Simulation summary

Task: estimate the HSE06 result for cubic Tl2ReCl6 (Fm-3m, #225).
Answer: calculated VBM–CBM gap 2.67 eV

Task: estimate the HSE06 result for CaIrAsO6 (P-31c).
Answer: calculated VBM–CBM gap 1.26 eV

Task: estimate the HSE06 result for tetragonal Cs4KCr3Cl12 (I4/mmm, #139).
Answer: calculated VBM–CBM gap 1.44 eV

Task: estimate the HSE06 result for orthorhombic AgBiOF2 (Cmcm, #63).
Answer: calculated VBM–CBM gap 2.53 eV

Q: What does HSE06 give for orthorhombic FrCeZnSe3 (Cmcm, #63)?
A: The calculated VBM–CBM gap is 3.05 eV.

Task: estimate the r2SCAN result for orthorhombic Sc5TiPd6 (Immm, #71).
Answer: calculated VBM–CBM gap 0.00 eV

Q: What does HSE06 give for cubic antiperovskite Sr3AsN?
A: The calculated VBM–CBM gap is 1.22 eV.

Task: estimate the GW (G0W0@r2SCAN) result for orthorhombic Tl2AlF5 (Cmcm, #63).
Answer: calculated VBM–CBM gap 6.94 eV

Task: estimate the HSE06 result for monoclinic FeNiIr2 (C2/m, #12).
Answer: calculated VBM–CBM gap 0.00 eV

Q: What does HSE06 give for BaZn2SbAs (P4/nmm)?
A: The calculated VBM–CBM gap is 0.00 eV.

Task: estimate the HSE06 result for monoclinic Na3NbO4 (C2/m, #12).
Answer: calculated VBM–CBM gap 5.62 eV

Q: What does HSE06 give for Ba6PtAs2N (P21/c)?
A: The calculated VBM–CBM gap is 0.05 eV.

Task: estimate the HSE06 result for trigonal MnCm6Si2S14 (P3, #143).
Answer: calculated VBM–CBM gap 2.57 eV

Q: What does r2SCAN give for orthorhombic Mg2Pd6P (Immm, #71)?
A: The calculated VBM–CBM gap is 0.00 eV.

Q: What does GW (G0W0@r2SCAN) give for rhombohedral La6MoO12 (R-3, #148)?
A: The calculated VBM–CBM gap is 4.18 eV.

Task: estimate the HSE06 result for triclinic Mn3Cr2Ti(PO4)6 (P1, #1).
Answer: calculated VBM–CBM gap 1.37 eV

Q: What does HSE06 give for tetragonal Ba2MnTaO6 (I4/mmm, #139)?
A: The calculated VBM–CBM gap is 2.54 eV.

Task: estimate the HSE06 result for TlSr3RhO6 (R-3c).
Answer: calculated VBM–CBM gap 1.91 eV

Q: What does HSE06 give for monoclinic RbMn4O8 (C2/m, #12)?
A: The calculated VBM–CBM gap is 0.00 eV.

Q: What does HSE06 give for tetragonal NiCoGeO4 (P4122, #91)?
A: The calculated VBM–CBM gap is 3.53 eV.

Q: What does HSE06 give for rhombohedral TlRuO3 (R-3, #148)?
A: The calculated VBM–CBM gap is 0.99 eV.

Task: estimate the HSE06 result for Sr2CoPoO6 (P21/c).
Answer: calculated VBM–CBM gap 1.15 eV

Q: What does HSE06 give for tetragonal LiLuOSe (P4/nmm, #129)?
A: The calculated VBM–CBM gap is 3.37 eV.

Task: estimate the HSE06 result for TlAlOS (Pca21).
Answer: calculated VBM–CBM gap 2.00 eV